Computed values

## interstitial H near the interface of h-BN on monolayer WSe2, 0.5 Å into the monolayer WSe2 from interface 2, bonded to 1 N at charge +1, bonded to 1 B at charge -1
r²SCAN+rVV10 results
remark: one site in one model; shallow levels aren't counted; includes a wider rearrangement of the stack
energetically favoured charge state with the Fermi level at the valence-band maximum of single-layer WSe2: 1 e
most stable charge state for EF at the CBM of single-layer WSe2: -1 e